Relaxed structures from a DFT study of interstitial O near the interface of amorphous Al2O3 on amorphous SiO2

They can include metastable forms and reference structures, such as a clean host or a free molecule. Learned potentials proposed many of the starting structures, and made any amorphous part.

A periodic cell (Al52O149Si35, charge +2), relaxed in r2SCAN:
236
Lattice="11 0 0 0 11 0 0 0 24.3453" pbc="T T T"
Al 2.562 2.828 0.04
Al 5.365 0.941 0.141
O 2.847 6.295 0.069
Si 7.202 7.372 0.183
O 1.095 1.882 0.333
O 4.239 8.614 0.323
Si 8.95 5.101 0.382
O 4.095 2.093 0.546
Al 6.024 4.739 0.525
O 2.436 10.208 0.585
Al 0.955 0.147 0.743
Al 10.568 2.743 0.794
O 7.689 4.307 1.101
O 6.143 6.482 1.096
O 9.47 1.492 1.156
Al 9.908 7.71 1.219
O 8.153 8.257 1.214
O 2.62 3.714 1.605
O 9.619 5.977 1.62
O 1.881 7.91 1.65
Al 3.9 9.903 1.594
O 5.21 0.067 1.706
Al 2.397 6.214 1.805
O 5.467 4.053 2.033
Al 4.125 2.985 2.244
O 10.928 3.474 2.369
O 0.687 10.812 2.501
Al 8.542 1.236 2.558
O 10.562 8.471 2.602
Al 5.505 6.741 2.793
Al 7.469 9.053 2.789
O 7.555 10.794 2.771
O 1.241 5.443 2.91
O 5.857 8.422 2.891
Al 1.313 9.109 2.861
Al 7.132 4.062 2.953
Al 10.373 5.087 2.977
O 3.775 6.359 2.968
O 7.123 2.232 3.096
Al 1.568 3.617 3.072
Al 5.962 0.784 3.216
O 3.114 9.768 3.165
O 4.444 1.823 3.553
O 8.765 4.409 3.66
Al 0.345 0.819 3.905
O 1.636 2.012 3.936
O 6.344 5.571 3.888
O 9.642 1.351 3.956
O 3.138 3.897 4.036
O 8.425 8.361 4.081
O 10.198 6.224 4.326
Al 10.225 7.982 4.344
Al 3.231 5.58 4.493
O 0.993 8.54 4.534
Al 3.9 10.227 4.664
O 5.59 10.757 4.662
Al 3.233 2.252 4.916
Al 9.428 2.357 5.404
O 10.83 3.408 5.398
Al 9.132 5.158 5.361
O 1.708 6.016 5.374
O 0.273 10.885 5.462
O 3.027 0.496 5.572
O 3.551 8.774 5.641
Al 6.201 5.945 5.715
O 4.339 5.771 5.798
Al 7.893 8.195 5.793
O 7.978 6.364 5.934
O 8.35 3.616 6.021
Al 1.856 8.434 6.019
O 7.994 10.022 6.107
O 6.104 7.723 6.168
O 9.854 8.32 6.204
Al 6.512 10.998 6.212
Al 9.711 10.416 6.454
Al 1.619 0.2 6.584
O 6.544 1.646 6.587
O 3.44 3.016 6.574
O 1.827 6.758 6.597
O 9.527 1.232 6.731
O 10.245 5.502 6.773
O 6.049 4.579 6.935
Al 4.727 8.505 6.916
Al 0.004 3.967 7.033
Al 7.074 3.164 7.126
Al 4.289 4.564 7.228
O 5.601 9.985 7.27
O 1.686 9.591 7.39
O 1.277 1.492 7.701
O 1.55 4.25 7.742
Al 9.817 6.944 7.686
O 10.114 10.496 8.203
Al 10.513 1.335 8.341
Al 2.537 2.808 8.251
Al 1.791 5.888 8.277
O 10.118 3.133 8.362
O 3.575 5.83 8.424
O 8.721 8.149 8.533
O 3.976 8.756 8.542
O 0.351 6.965 8.651
O 8.661 5.719 8.764
O 7.341 3.318 8.923
O 4.279 3.509 8.865
Al 2.428 9.436 9.044
Al 5.687 9.633 9.018
Al 8.912 9.741 9.235
Al 8.961 4.066 9.338
O 7.3 10.414 9.345
Al 7.711 7.028 9.433
O 5.036 0.141 9.729
O 6.186 7.942 9.653
Al 5.807 3.647 9.799
O 1.919 2.77 9.948
O 2.424 10.906 9.994
O 10.834 1.067 10.185
Al 3.748 5.396 10.237
O 1.749 5.532 10.157
O 1.902 8.261 10.343
O 5.592 5.288 10.408
Al 0.637 6.974 10.408
Al 6.647 0.683 10.527
Al 1.58 1.281 10.841
O 8.284 1.278 10.897
O 9.781 4.211 10.884
O 9.484 9.921 10.853
O 5.893 2.435 11.098
Al 4.024 10.883 11.142
Si 9.641 0.474 11.211
O 7.752 6.791 11.174
O 4.006 6.921 11.19
Al 1.48 3.978 11.276
Al 5.858 7.012 11.268
O 10.278 7.376 11.306
O 3.29 4.208 11.68
Si 2.932 8.05 11.668
O 3.683 9.388 11.933
O 5.804 10.963 11.965
O 3.076 1.046 12.08
O 0.922 2.418 12.21
O 7.579 4.015 12.191
Si 9 7.132 12.221
Si 9.155 4.333 12.383
O 0.865 5.05 12.539
Si 6.416 3.013 12.588
O 10.162 0.673 12.724
O 1.948 7.43 12.768
O 5.997 7.825 12.822
O 9.21 5.784 13.078
O 8.547 8.323 13.194
Si 10.763 2.054 13.338
O 5.291 3.931 13.308
Si 3.685 4.079 13.287
O 9.716 3.249 13.41
Si 6.075 0.309 13.528
O 6.845 1.753 13.51
Si 1.598 6.033 13.565
Si 3.217 1.164 13.72
Si 7.054 8.482 13.846
O 3.085 2.752 14.013
O 3.03 5.363 14.029
O 4.635 0.574 14.204
O 6.857 10.079 14.175
O 2.103 0.256 14.437
O 0.623 6.429 14.761
O 0.135 1.785 14.876
O 7.044 7.755 15.282
Si 1.036 0.654 15.596
O 0.21 10.387 16.115
Si 10.939 6.536 16.205
O 9.753 5.452 16.441
O 10.304 8.008 16.443
O 1.818 1.291 16.833
Si 6.849 7.856 16.872
O 5.372 7.289 17.198
Si 10.667 9.363 17.243
O 1.105 6.283 17.282
O 7.061 9.426 17.341
O 8.116 1.199 17.616
O 7.769 6.742 17.605
O 1.694 3.735 17.652
Si 8.809 5.523 17.764
O 3.175 8.312 17.887
O 8.158 4.023 17.965
O 9.429 10.002 18.042
Si 1.861 2.216 18.133
Si 7.944 10.598 18.091
Si 1.848 5.229 18.233
O 3.404 5.681 18.241
Si 4.197 7.102 18.256
O 0.705 9.016 18.42
Si 7.986 2.531 18.599
O 3.289 2.006 18.872
O 9.731 6.037 19.004
Si 2.197 8.996 18.971
O 0.735 1.72 19.221
O 2.639 10.503 19.246
O 6.511 2.293 19.268
O 7.29 10.772 19.579
O 1.121 5.215 19.693
O 4.727 7.269 19.794
Si 3.326 0.778 19.929
O 9.043 2.442 19.855
Si 6.327 0.943 20.172
O 4.827 0.397 20.254
Si 10.687 5.72 20.269
O 2.341 8.102 20.321
Si 0.792 1.365 20.816
Si 3.681 7.495 21.014
O 9.768 4.687 21.102
O 2.373 1.191 21.202
Si 9.576 3.12 21.238
O 10.967 0.06 21.283
O 0.008 6.835 21.362
O 0.045 2.546 21.628
O 6.631 1.333 21.685
O 3.384 6.142 21.829
O 4.32 8.573 22.034
O 9.898 8.945 22.159
O 8.535 2.848 22.447
Si 10.111 10.491 22.549
Si 0.035 7.858 22.588
O 8.699 0.235 22.754
Si 7.717 1.507 22.85
O 1.535 8.394 22.876
O 2.548 3.974 23.13
Si 3.447 5.298 23.201
Si 5.098 9.097 23.317
O 5.161 10.671 23.352
O 6.527 8.33 23.46
O 4.977 4.873 23.551
O 8.105 6.199 23.831
O 10.578 7.328 24.046
O 10.853 10.477 23.973
O 6.888 1.711 24.214
O 10.057 4.116 24.183
Al 2.431 8.333 24.342

A periodic cell (Al52O149Si35, charge +1, net moment 1 μB), relaxed in r2SCAN:
236
Lattice="11 0 0 0 11 0 0 0 24.3453" pbc="T T T"
Al 5.379 1.107 0.04
Al 2.438 2.856 0.027
O 0.859 2.064 0.195
Si 6.976 7.523 0.238
O 3.815 9.011 0.206
O 4.087 2.236 0.43
Si 8.733 5.254 0.393
O 3.032 6.092 0.351
Al 5.851 4.901 0.613
O 2.214 10.809 0.728
Al 10.434 2.94 0.793
Al 0.486 0.493 0.987
Al 9.804 7.806 1.133
O 7.517 4.46 1.181
O 5.928 6.641 1.175
O 8.035 8.386 1.186
O 9.712 1.426 1.356
O 1.73 8.239 1.495
Al 3.704 10.271 1.524
O 9.412 6.11 1.637
O 5.154 0.277 1.661
O 2.471 3.523 1.694
Al 2.302 6.571 1.826
Al 4.059 2.969 2.126
O 5.306 4.156 2.096
O 10.76 3.659 2.368
O 10.457 8.58 2.522
Al 8.529 1.316 2.641
O 0.475 10.945 2.696
O 1.11 5.655 2.78
Al 7.414 9.152 2.775
Al 1.214 9.31 2.838
O 7.504 10.898 2.777
Al 5.319 6.913 2.891
O 7.068 2.34 3.006
Al 7.02 4.199 2.995
Al 10.214 5.253 2.976
O 5.807 8.561 2.969
Al 1.43 3.815 3.083
O 3.031 9.985 3.123
Al 5.903 0.94 3.181
O 3.562 6.67 3.179
O 4.33 1.999 3.589
O 8.606 4.468 3.826
O 1.505 2.14 3.903
O 6.216 5.698 3.883
Al 0.212 0.982 4.093
O 8.381 8.426 4.05
O 9.455 1.415 4.159
O 2.788 4.162 4.24
Al 10.191 8.073 4.233
O 10.141 6.352 4.343
O 0.973 8.591 4.436
Al 3.836 10.422 4.61
Al 3.005 5.823 4.692
O 5.546 10.945 4.651
Al 3.01 2.442 4.91
O 10.908 4.047 5.052
Al 9.168 5.272 5.407
O 3.545 8.915 5.534
O 0.243 10.901 5.531
O 2.956 0.639 5.572
O 10.835 2.861 5.636
Al 8.998 2.142 5.732
Al 6.104 5.952 5.695
Al 7.748 8.179 5.684
O 4.316 5.736 5.835
Al 1.891 8.366 5.883
O 7.873 6.38 5.952
O 1.896 6.6 6.008
Al 6.604 0.058 6.106
O 6.009 7.778 6.056
O 9.958 8.455 6.126
O 7.991 9.959 6.115
O 7.138 1.763 6.165
O 8.683 3.752 6.528
Al 9.734 10.308 6.523
Al 1.62 0.168 6.612
O 3.131 3.142 6.635
Al 4.719 8.671 6.795
O 9.512 1.037 6.949
O 6.002 4.477 6.91
O 10.157 5.737 6.899
Al 7.131 3.207 7.243
Al 4.2 4.515 7.241
O 5.622 10.132 7.198
O 1.747 9.507 7.322
Al 10.146 7.35 7.497
Al 1.611 5.83 7.643
O 1.208 1.356 7.809
O 0.91 4.224 7.882
Al 10.03 4.281 7.92
Al 2.131 2.897 8.246
O 3.264 5.712 8.281
O 10.145 10.2 8.293
O 0.617 7.11 8.449
Al 10.512 1.1 8.485
O 4.075 8.736 8.463
O 8.874 7.821 8.621
O 9.846 2.735 8.781
O 4.082 3.512 8.893
Al 5.783 9.525 8.936
O 7.049 2.879 8.974
Al 2.493 9.371 8.992
O 8.681 4.984 9.061
O 7.379 10.322 9.246
Al 8.908 9.48 9.328
Al 7.84 6.564 9.352
O 6.357 7.758 9.46
O 5.121 0.056 9.652
Al 5.578 3.506 9.802
O 1.769 2.714 10.004
Al 8.703 3.261 10.039
O 2.525 10.841 9.96
Al 3.553 5.277 10.116
O 5.58 5.2 10.24
Al 0.741 6.92 10.249
O 10.938 0.767 10.302
O 1.66 5.435 10.317
O 1.944 8.249 10.317
Al 6.712 0.649 10.369
O 8.419 1.352 10.692
Al 1.662 1.184 10.889
O 4.02 6.843 11.004
O 9.304 9.831 10.967
O 5.885 2.346 11.115
O 10.199 3.885 11.097
O 7.791 6.569 11.107
Al 5.875 6.9 11.069
O 10.311 7.179 11.142
Al 4.111 10.796 11.074
Si 9.649 0.355 11.251
Al 1.24 3.909 11.311
O 3.359 4.116 11.614
Si 3.001 7.964 11.602
O 5.973 10.9 11.849
O 7.897 3.725 11.858
O 3.777 9.297 11.869
O 3.199 0.976 12.037
Si 9.044 6.973 12.108
O 0.953 2.186 12.345
Si 6.564 2.954 12.492
Si 9.432 4.194 12.501
O 6.031 7.772 12.599
O 2.037 7.309 12.703
O 9.968 0.622 12.798
O 0.947 4.83 12.797
O 9.262 5.669 13.054
O 8.584 8.136 13.106
O 5.531 4.006 13.152
Si 3.874 4.07 13.164
Si 6.233 0.23 13.416
O 6.991 1.701 13.423
Si 10.77 1.885 13.448
O 9.761 3.134 13.633
Si 1.761 5.946 13.593
Si 3.393 1.141 13.669
Si 7.063 8.357 13.686
O 3.383 2.73 13.949
O 3.255 5.345 13.957
O 6.99 9.971 14.031
O 4.802 0.488 14.104
O 2.291 0.281 14.451
O 0.856 6.437 14.811
O 0.158 1.556 14.96
O 6.888 7.611 15.106
Si 1.212 0.541 15.631
O 0.506 10.184 16.078
Si 0.084 6.453 16.214
O 9.908 5.337 16.359
O 10.416 7.904 16.477
Si 6.879 7.748 16.715
O 1.917 1.24 16.876
O 7.205 9.329 17.054
Si 10.798 9.284 17.219
O 1.209 6.196 17.323
O 5.447 7.255 17.275
O 7.853 6.626 17.351
O 8.131 1.144 17.484
Si 8.878 5.42 17.627
O 1.79 3.66 17.794
O 8.183 3.935 17.835
O 3.244 8.296 17.936
O 9.526 10.016 17.862
Si 8.001 10.514 17.868
Si 1.978 2.123 18.207
Si 1.935 5.18 18.321
O 3.486 5.646 18.317
Si 4.263 7.085 18.328
Si 8.088 2.447 18.515
O 0.766 9.037 18.474
O 3.426 1.904 18.896
O 9.751 5.954 18.893
Si 2.258 8.958 19.03
O 0.886 1.559 19.293
O 7.253 10.558 19.305
O 6.725 2.163 19.381
O 2.779 10.418 19.428
O 9.271 2.417 19.649
O 1.149 5.236 19.747
O 4.745 7.246 19.883
Si 3.467 0.74 20.026
Si 6.518 0.732 20.143
Si 10.666 5.721 20.208
O 2.308 7.984 20.319
O 4.97 0.429 20.39
Si 0.938 1.337 20.914
O 9.799 4.663 21.047
Si 9.637 3.088 21.091
Si 3.663 7.513 21.076
O 10.835 6.929 21.241
O 2.531 1.25 21.283
O 0.261 0.005 21.538
O 7.13 0.673 21.615
O 0.079 2.524 21.582
O 4.235 8.759 21.932
O 3.39 6.251 22.013
O 8.469 2.813 22.172
O 9.816 9.028 22.249
Si 10.916 7.838 22.546
Si 10.297 10.475 22.727
Si 7.887 1.443 22.786
O 1.411 8.396 22.837
O 9.146 0.498 23.149
O 2.502 4.032 23.149
Si 3.457 5.316 23.329
Si 4.842 9.307 23.287
O 4.997 10.88 23.27
O 5.012 4.842 23.507
O 6.238 8.514 23.601
O 7.846 6.335 23.866
O 10.422 7.245 23.979
O 6.956 1.73 24.07
O 9.743 4.189 24.165
O 0.045 10.203 24.191
Al 1.883 9.178 24.289

A periodic cell (Al52O149Si35, charge +2, net moment 2 μB), relaxed in r2SCAN:
236
Lattice="11 0 0 0 11 0 0 0 24.3453" pbc="T T T"
Al 5.412 1.09 0.025
O 0.871 2.061 0.18
Si 6.985 7.524 0.231
O 3.823 8.996 0.2
O 4.116 2.218 0.395
Si 8.754 5.264 0.388
O 3.06 6.068 0.355
Al 5.881 4.902 0.604
O 2.232 10.811 0.703
Al 10.453 2.943 0.783
Al 0.505 0.482 0.953
Al 9.819 7.822 1.113
O 7.546 4.461 1.192
O 5.946 6.641 1.18
O 8.045 8.396 1.176
O 9.734 1.433 1.361
O 1.732 8.232 1.476
Al 3.719 10.269 1.501
O 9.413 6.13 1.641
O 5.174 0.276 1.665
O 2.497 3.478 1.659
Al 2.324 6.579 1.809
Al 4.096 2.946 2.078
O 5.333 4.144 2.087
O 10.771 3.667 2.375
O 10.46 8.573 2.524
Al 8.546 1.338 2.63
O 0.492 10.927 2.664
O 1.12 5.66 2.758
Al 7.434 9.159 2.763
Al 1.226 9.287 2.825
O 7.536 10.911 2.808
Al 5.33 6.922 2.885
Al 1.461 3.823 3.005
Al 7.033 4.208 2.993
Al 10.23 5.277 2.957
O 5.827 8.568 2.975
O 7.088 2.345 3.057
O 3.039 9.976 3.102
Al 5.914 0.933 3.185
O 3.571 6.674 3.183
O 4.326 2.002 3.569
O 8.635 4.475 3.844
O 1.455 2.159 3.948
O 6.227 5.701 3.886
Al 0.219 0.933 4.054
O 8.387 8.433 4.058
O 9.508 1.509 4.154
O 2.769 4.169 4.209
Al 10.196 8.073 4.235
O 10.142 6.343 4.356
O 0.984 8.566 4.426
Al 3.83 10.408 4.595
Al 3.002 5.828 4.694
O 5.539 10.946 4.657
Al 3.023 2.438 4.884
O 0.238 4.167 5.137
Al 9.076 5.338 5.403
O 3.519 8.922 5.54
O 0.266 10.886 5.503
O 2.963 0.641 5.551
Al 8.822 2.066 5.682
Al 6.073 5.97 5.692
Al 7.703 8.219 5.672
O 0.225 3.141 5.795
O 4.303 5.718 5.844
Al 1.868 8.366 5.898
O 7.832 6.428 5.979
O 1.903 6.596 6.049
O 5.966 7.802 6.021
Al 6.56 0.045 6.13
O 9.982 8.47 6.128
O 7.989 9.993 6.111
O 7.089 1.755 6.21
O 8.73 3.705 6.444
Al 9.75 10.322 6.505
Al 1.634 0.174 6.604
O 3.089 3.168 6.579
Al 4.685 8.669 6.807
O 9.586 1.094 6.86
O 6.028 4.487 6.885
O 10.119 5.72 6.873
Al 4.22 4.467 7.233
O 5.604 10.114 7.22
Al 7.165 3.246 7.274
O 1.732 9.52 7.332
Al 10.146 7.34 7.484
Al 1.659 5.836 7.708
O 1.221 1.378 7.788
O 0.916 4.242 7.927
Al 10.04 4.308 7.964
Al 2.192 2.892 8.266
O 3.305 5.638 8.329
O 10.115 10.264 8.273
Al 10.525 1.13 8.473
O 0.605 7.098 8.454
O 4.048 8.718 8.472
O 8.879 7.843 8.605
O 9.81 2.741 8.764
O 4.119 3.341 8.779
O 7.053 2.917 8.991
O 8.666 5.005 9.028
Al 2.482 9.39 9.008
Al 5.769 9.502 8.957
Al 8.911 9.499 9.32
O 7.366 10.305 9.257
Al 7.848 6.591 9.35
O 6.343 7.736 9.452
O 5.111 0.023 9.675
Al 5.532 3.47 9.797
O 1.773 2.729 10.006
O 2.519 10.86 9.968
Al 8.677 3.245 10.055
O 5.479 5.169 10.246
Al 3.537 5.339 10.193
O 10.938 0.796 10.288
O 1.65 5.464 10.322
Al 0.719 6.942 10.273
O 1.921 8.27 10.326
Al 6.7 0.62 10.4
O 8.409 1.344 10.688
Al 1.661 1.203 10.901
O 4.006 6.892 11.033
O 9.333 9.838 10.95
O 5.872 2.325 11.112
O 10.172 3.891 11.083
O 7.756 6.543 11.102
Al 5.863 6.894 11.083
O 10.261 7.172 11.118
Al 4.101 10.804 11.104
Si 9.659 0.364 11.244
Al 1.235 3.916 11.319
O 3.32 4.123 11.62
Si 2.965 7.997 11.634
O 7.876 3.72 11.851
O 3.727 9.329 11.923
O 5.953 10.891 11.875
O 3.193 1.001 12.046
Si 9.01 6.968 12.108
O 0.943 2.206 12.342
Si 6.543 2.949 12.491
Si 9.415 4.194 12.498
O 6.019 7.782 12.601
O 1.984 7.311 12.696
O 9.976 0.625 12.79
O 0.908 4.843 12.789
O 5.502 4.004 13.135
O 9.233 5.668 13.052
O 8.562 8.148 13.085
Si 3.847 4.073 13.175
Si 6.216 0.234 13.443
O 6.976 1.704 13.426
Si 10.764 1.892 13.453
O 9.744 3.133 13.625
Si 1.723 5.952 13.6
Si 3.374 1.148 13.686
Si 7.05 8.361 13.696
O 3.224 5.357 13.948
O 3.355 2.739 13.963
O 6.975 9.973 14.049
O 4.785 0.503 14.123
O 2.266 0.277 14.443
O 0.822 6.441 14.815
O 0.152 1.568 14.963
O 6.898 7.604 15.108
Si 1.195 0.537 15.636
O 0.475 10.187 16.077
Si 0.061 6.449 16.228
O 9.886 5.333 16.36
O 10.401 7.901 16.494
Si 6.873 7.741 16.721
O 1.921 1.223 16.874
O 7.194 9.321 17.063
Si 10.783 9.284 17.23
O 1.198 6.18 17.32
O 5.431 7.248 17.253
O 7.838 6.617 17.366
O 8.114 1.134 17.495
Si 8.861 5.407 17.633
O 1.793 3.644 17.787
O 8.17 3.923 17.841
O 3.233 8.287 17.927
O 9.513 10.01 17.882
Si 7.988 10.504 17.882
Si 1.981 2.11 18.205
Si 1.933 5.165 18.314
O 3.481 5.637 18.308
Si 4.255 7.077 18.313
Si 8.076 2.438 18.524
O 0.763 9.044 18.477
O 3.427 1.89 18.901
O 9.744 5.934 18.895
Si 2.256 8.951 19.028
O 0.886 1.545 19.29
O 7.242 10.548 19.322
O 6.721 2.156 19.402
O 2.788 10.404 19.439
O 9.265 2.406 19.657
O 1.15 5.217 19.742
O 4.746 7.24 19.866
Si 3.468 0.73 20.034
Si 6.514 0.726 20.16
Si 10.668 5.702 20.201
O 2.306 7.969 20.314
O 4.968 0.428 20.421
Si 0.936 1.319 20.906
Si 9.641 3.075 21.094
O 9.809 4.649 21.058
Si 3.668 7.505 21.059
O 10.837 6.915 21.229
O 2.526 1.239 21.291
O 0.263 10.98 21.528
O 7.132 0.667 21.634
O 0.078 2.499 21.588
O 4.234 8.754 21.92
O 3.412 6.25 22.013
O 8.486 2.805 22.194
O 9.812 9.004 22.256
Si 10.919 7.816 22.535
Si 10.303 10.452 22.715
Si 7.908 1.43 22.794
O 1.413 8.374 22.831
O 2.524 4.026 23.132
O 9.164 0.48 23.159
Si 3.481 5.307 23.317
Si 4.847 9.291 23.272
O 5.005 10.864 23.276
O 5.035 4.83 23.505
O 6.244 8.503 23.591
O 7.848 6.327 23.866
O 10.426 7.219 23.972
O 6.994 1.708 24.099
O 9.772 4.203 24.171
O 0.057 10.178 24.185
Al 2.463 2.822 24.32
Al 1.892 9.173 24.265

A periodic cell (Al52O149Si35), relaxed in r2SCAN:
236
Lattice="11 0 0 0 11 0 0 0 24.3453" pbc="T T T"
Al 2.044 8.89 0.022
Al 5.315 1.102 0.067
Al 2.377 2.87 0.145
O 0.858 1.992 0.241
Si 6.974 7.435 0.273
O 3.885 8.941 0.274
O 2.968 6.107 0.367
O 3.999 2.192 0.505
Si 8.753 5.189 0.454
Al 5.861 4.813 0.635
O 2.084 10.572 0.713
Al 10.418 2.877 0.802
Al 0.391 0.396 0.949
O 9.601 1.387 1.245
O 7.524 4.395 1.22
O 5.911 6.558 1.189
Al 9.776 7.736 1.186
O 8.01 8.292 1.231
O 1.736 8.11 1.597
Al 3.634 10.245 1.554
O 5.075 0.241 1.658
O 9.449 6.024 1.697
O 2.427 3.535 1.814
Al 2.273 6.432 1.92
O 5.287 4.098 2.116
Al 4.007 2.946 2.223
O 10.756 3.542 2.37
O 10.435 8.573 2.527
Al 8.473 1.225 2.567
O 7.429 10.818 2.694
O 0.426 10.96 2.694
Al 7.361 9.081 2.794
Al 1.163 9.311 2.844
O 7.026 2.264 2.95
O 1.102 5.558 2.909
Al 5.305 6.813 2.916
Al 7.003 4.112 3.032
O 5.764 8.466 2.99
Al 10.205 5.091 3.082
Al 5.868 0.885 3.158
O 3.561 6.545 3.217
O 2.98 9.973 3.152
Al 1.356 3.726 3.282
O 4.335 1.953 3.653
O 8.571 4.342 3.881
O 6.191 5.612 3.922
O 1.568 2.025 3.955
O 8.347 8.36 4.045
Al 0.146 1.009 4.139
O 9.361 1.26 4.082
Al 10.16 8.028 4.23
O 10.078 6.318 4.339
O 2.815 4.06 4.386
O 0.933 8.568 4.446
Al 3.82 10.355 4.639
O 5.524 10.855 4.58
Al 2.989 5.746 4.743
O 10.972 4.069 4.931
Al 3.023 2.347 5.007
Al 9.223 5.185 5.427
O 3.548 8.826 5.54
O 0.173 10.819 5.526
O 2.952 0.555 5.645
Al 9.048 2.106 5.633
O 10.78 2.731 5.555
Al 6.107 5.879 5.737
Al 7.774 8.079 5.702
O 4.294 5.748 5.913
O 1.81 6.535 5.939
Al 1.884 8.289 5.861
Al 6.601 0.034 6.007
O 7.126 1.727 5.983
O 7.885 6.27 5.956
O 6.044 7.713 6.145
O 9.846 8.367 6.131
O 7.912 9.877 6.079
Al 9.623 10.227 6.526
Al 1.551 0.051 6.587
O 8.678 3.676 6.575
Al 4.749 8.651 6.807
O 9.434 0.964 6.903
O 3.151 3.035 6.862
O 5.961 4.38 6.885
O 10.197 5.676 6.953
Al 7.077 3.07 7.128
O 5.506 10.227 7.076
Al 4.133 4.559 7.332
O 1.715 9.405 7.317
Al 1.339 5.764 7.512
Al 10.022 7.32 7.551
O 1.094 1.161 7.835
Al 10.031 4.069 7.837
O 0.831 4.11 7.861
Al 1.877 2.733 8.188
O 2.98 5.711 8.216
O 9.864 10.032 8.319
Al 10.368 0.861 8.474
O 0.509 7.09 8.478
O 4.137 8.818 8.469
O 8.678 7.629 8.624
O 9.947 2.555 8.805
O 6.975 2.712 8.847
Al 5.703 9.954 8.843
Al 2.521 9.334 8.964
O 7.32 10.817 8.963
O 4.375 4.044 9.117
O 8.964 4.747 9.206
Al 8.35 9.384 9.351
O 4.993 0.434 9.536
Al 8.083 6.206 9.525
Al 5.974 3.93 9.703
O 6.53 8.584 9.725
O 6.435 5.642 9.829
O 1.834 2.657 9.992
Al 3.361 5.26 10.013
O 2.493 10.778 9.958
Al 6.666 1.117 10.089
Al 9.068 3.171 10.187
Al 0.781 6.937 10.235
O 2.11 8.123 10.24
O 10.885 0.598 10.32
O 1.593 5.4 10.381
O 8.456 1.501 10.74
O 4.27 6.732 10.837
Al 1.619 1.099 10.863
O 8.941 9.862 10.939
Al 6.135 7.314 10.957
Al 4.164 10.875 10.997
O 6.029 2.759 11.059
O 8.054 6.879 11.143
Si 9.53 0.302 11.233
O 10.39 3.856 11.23
O 10.56 7.375 11.334
Al 1.343 3.863 11.399
Si 3.236 7.876 11.463
O 4.016 9.238 11.612
O 5.987 0.203 11.662
O 3.344 4.178 11.655
O 3.169 0.915 12.03
O 8.076 3.892 11.975
Si 9.251 7.15 12.226
O 0.965 2.1 12.354
Si 6.675 3.172 12.5
Si 9.622 4.278 12.622
O 2.33 7.255 12.641
O 6.183 7.88 12.621
O 9.893 0.597 12.774
O 1.025 4.817 12.888
O 9.451 5.779 13.098
Si 6.293 0.38 13.246
Si 3.943 4.118 13.178
O 5.597 4.189 13.16
O 8.742 8.223 13.3
Si 10.756 1.807 13.44
O 6.996 1.866 13.389
Si 3.452 1.134 13.636
Si 1.873 5.981 13.595
O 9.878 3.147 13.714
Si 7.179 8.52 13.705
O 7.122 10.155 13.843
O 3.506 2.725 13.9
O 4.87 0.466 14.002
O 3.312 5.329 14.057
O 2.39 0.3 14.498
O 0.928 6.591 14.743
O 0.12 1.369 14.929
O 6.878 7.889 15.164
Si 1.272 0.513 15.644
Si 0.134 6.526 16.142
O 0.7 10.13 16.193
O 9.967 5.399 16.307
O 10.413 7.948 16.435
O 1.893 1.342 16.846
Si 6.909 7.862 16.773
O 1.264 6.247 17.244
O 7.228 9.41 17.245
O 7.9 6.689 17.287
O 5.497 7.312 17.342
Si 10.839 9.27 17.255
O 8.211 1.204 17.475
Si 8.94 5.498 17.583
O 1.743 3.717 17.768
O 8.267 4.005 17.802
O 9.602 10.082 17.872
O 3.253 8.286 17.981
Si 8.088 10.611 17.967
Si 1.911 2.186 18.198
Si 1.943 5.232 18.277
O 3.51 5.653 18.294
Si 4.289 7.09 18.359
Si 8.074 2.523 18.475
O 0.717 8.863 18.535
O 3.349 1.957 18.901
O 9.793 6.046 18.858
O 6.598 2.27 19.143
Si 2.226 8.92 19.053
O 0.81 1.61 19.265
O 2.631 10.444 19.317
O 7.424 10.775 19.451
O 9.135 2.429 19.721
O 1.165 5.306 19.703
Si 3.392 0.713 19.942
O 4.745 7.208 19.925
Si 6.412 0.913 20.043
O 4.921 0.316 20.101
Si 10.679 5.758 20.191
O 2.333 8.012 20.38
Si 0.872 1.336 20.889
O 9.767 4.686 20.966
Si 9.621 3.117 21.122
Si 3.669 7.482 21.122
O 2.472 1.167 21.233
O 10.889 6.884 21.296
O 0.083 0.062 21.487
O 6.672 1.258 21.57
O 0.094 2.584 21.552
O 3.369 6.215 22.046
O 4.245 8.71 21.999
O 9.792 8.971 22.148
O 8.546 2.849 22.293
Si 10.889 7.841 22.576
Si 10.087 10.469 22.641
Si 7.71 1.547 22.747
O 8.724 0.302 22.801
O 1.382 8.393 22.89
O 2.454 4.011 23.227
Si 4.894 9.258 23.336
O 5.035 10.83 23.301
Si 3.419 5.287 23.377
O 4.969 4.8 23.555
O 6.271 8.435 23.613
O 7.855 6.253 23.909
O 10.383 7.259 24.004
O 6.868 1.797 24.103
O 10.716 10.308 24.124
O 9.782 4.169 24.189
